{"formula": "orthorhombic BaMg2PtAg", "sg": "#42", "xc": "GGA-PBEsol", "volume [Å³ per atom]": 23.8}
{"formula": "Ba2Ti3Se8", "sg": "C2/m", "case": "(110) surface, 19.8 Å film", "xc": "r²SCAN", "mean distance to the nearest neighbour [Å]": 2.593, "distance between the film's outermost nuclei [Å]": 18.12, "shortest distance between two atoms [Å]": 2.385}
{"formula": "orthorhombic ordered Si0.5Ge0.25Sn0.25", "sg": "#44", "xc": "r²SCAN", "density of states within about 0.4 eV of the Fermi level [states/eV per atom]": 0.047}
{"formula": "hexagonal ZrNbW2N4", "sg": "#187", "case": "neutral W-on-Nb antisite defect, 32 atoms per supercell", "xc": "r2SCAN+SOC", "density of states within about 0.4 eV of the Fermi level [states/eV per atom]": 0.308}
{"formula": "Sr3As2", "sg": "P-3m1", "case": "C substituting for As, 1 in 12", "xc": "B3PW91", "calculated gap between filled and empty levels [eV]": 1.564, "net spin moment of the cell [μB]": 1, "largest spin moment on one atom [μB]": 0.364}
{"formula": "trigonal CaMgPt2Al2", "sg": "#164", "xc": "r²SCAN", "density of states within about 0.2 eV of the Fermi level [states/eV per atom]": 0.378}
{"formula": "tetragonal CoFe", "sg": "#99", "xc": "GGA-PBEsol", "density of states within about 0.4 eV of the Fermi level [states/eV per atom]": 0.836, "spin polarisation near the Fermi level [%]": -54.89, "largest spin moment on one atom [μB]": 2.761, "experimental value": "CoFe (ordered CsCl type, Pm-3m): ordered moment 3.05 μB (for Fe, approximate)"}
{"formula": "monoclinic RuNi4Al5", "sg": "#12", "xc": "WC", "density of states within about 0.2 eV of the Fermi level [states/eV per atom]": 0.489}
{"formula": "HfNbAg2Ge4", "sg": "Imma", "xc": "r2SCAN-L", "density of states within about 0.4 eV of the Fermi level [states/eV per atom]": 0.254}
{"formula": "cubic Rb2AgNiF6", "sg": "#225", "case": "(1 1 0)-oriented surface, 11.9 Å thick film", "xc": "GGA-PBEsol", "work function [eV]": 5.55}
{"formula": "PH4I", "sg": "P4/nmm", "case": "Mo substituting for P, 1 in 8", "xc": "DFT-LDA", "remark": "doubtful: it includes the strain energy of another functional's geometry", "substitution energy [eV]": 4.36}
{"formula": "Ta2WN3", "sg": "P3", "case": "Ti substituting for W, 1 in 6", "xc": "GGA-PBEsol", "density of states within about 0.4 eV of the Fermi level [states/eV per atom]": 0.327}
{"formula": "ScMnAlS4", "sg": "Imma", "case": "neutral Sc vacancy, 28-atom cell", "xc": "HSE", "calculated widest gap near the Fermi level [eV]": 0.634, "calculated gap between filled and empty levels [eV]": 0.000, "net spin moment of the cell [μB]": 0.999, "largest spin moment on one atom [μB]": 4.327}
{"formula": "orthorhombic Pb3SeTe2", "sg": "#59", "case": "(0 1 0)-oriented surface, 6.4 Å thick film", "xc": "SG4", "calculated band gap [eV]": 1.16}
{"formula": "trigonal potassium hexahydridosilicate", "case": "neutral Si vacancy defect, relative to the pure elements, supercell of 54 atoms", "xc": "GGA-PBEsol", "formation energy [eV]": 1.84}
{"formula": "Pd3Ag", "sg": "Pm-3m", "case": "(311) surface, 10.6 Å film", "xc": "BEEF-vdW", "work function [eV]": 5.02}
{"formula": "tetragonal ordered Cs1.5Rb0.5S", "sg": "#115", "case": "neutral S vacancy defect, relative to the pure elements, supercell of 24 atoms", "xc": "GGA-PBEsol", "formation energy [eV]": 3.74}
{"formula": "tetragonal TaIrRhZn", "sg": "#119", "case": "neutral Ta-on-Zn antisite defect, 32 atoms per supercell", "xc": "BEEF-vdW", "density of states within about 0.4 eV of the Fermi level [states/eV per atom]": 0.403}
{"formula": "Ba4Ca5", "sg": "I4/mmm", "case": "La substituting for Ba, 1 in 12", "xc": "HSE12", "density of states within about 0.4 eV of the Fermi level [states/eV per atom]": 1.114}
{"formula": "orthorhombic Hg4ZnSe2Te3", "sg": "#44", "xc": "Stillinger-Weber (force field)", "bulk modulus [GPa]": 48}
{"formula": "Li4OsH6", "sg": "R-3c", "case": "neutral Os vacancy, 44-atom cell", "xc": "GGA-PBEsol", "net spin moment of the cell [μB]": 2, "largest spin moment on one atom [μB]": 0.556}
{"formula": "Mg3Zn3Se4O2", "sg": "R32", "xc": "r²SCAN", "formation energy [eV per atom]": -1.11}
{"formula": "monoclinic SrSn5Te6", "sg": "#12", "case": "Ga-on-Sn substitution (site 3 of 3), sublattice concentration 1/15", "xc": "HSE", "calculated widest gap near the Fermi level [eV]": 0.713, "calculated gap between filled and empty levels [eV]": 0.000}
{"formula": "tetragonal LaCu2BiO2Se2", "sg": "#99", "case": "As-on-Se substitution (site 2 of 2), sublattice concentration 1/8", "xc": "r²SCAN", "remark": "doubtful", "net spin moment of the cell [μB]": 0.333, "largest spin moment on one atom [μB]": 0.040}
{"formula": "rhombohedral ScMoO2", "sg": "#166", "case": "(11-20)-oriented surface, 9.1 Å thick film", "xc": "GGA-PBEsol", "remark": "doubtful: the cell isn't fully relaxed", "surface energy [J/m²]": 0.61}
{"formula": "hexagonal BaGaGe", "sg": "#187", "xc": "r²SCAN", "density [g/cm³]": 5.576, "mean distance to the nearest neighbour [Å]": 2.861}
{"formula": "Y6CoBr10", "sg": "P-1", "case": "(001) surface, 8.4 Å film", "xc": "HISS", "calculated band gap [eV]": 1.03}
{"formula": "tetragonal Sc5SiS4", "sg": "#87", "case": "(1 1 0)-oriented surface, 11.6 Å thick film", "xc": "HSE12s", "work function [eV]": 2.50}
{"formula": "hexagonal Y5Si3", "sg": "#193", "case": "Sb-on-Si substitution, sublattice concentration 1/12", "xc": "r2SCAN+SOC", "remark": "doubtful: it includes the strain energy of another functional's geometry", "substitution energy [eV]": -0.83}
{"formula": "tetragonal NbMoO4", "sg": "#119", "case": "(1 0 0)-oriented surface, 6.0 Å thick film", "xc": "HSE", "work function [eV]": 4.07}
{"formula": "TiCrIr6", "sg": "P4/mmm", "case": "neutral Ti vacancy, 32-atom cell", "xc": "r²SCAN", "density of states within about 0.4 eV of the Fermi level [states/eV per atom]": 0.835, "spin polarisation near the Fermi level [%]": 19.56, "net spin moment of the cell [μB]": 3.272, "largest spin moment on one atom [μB]": 2.255}
{"formula": "tetragonal Sc2ZrZn", "sg": "#123", "case": "(1 1 0)-oriented surface, 4.5 Å thick film", "xc": "GGA-PBEsol", "surface energy [J/m²]": 1.33}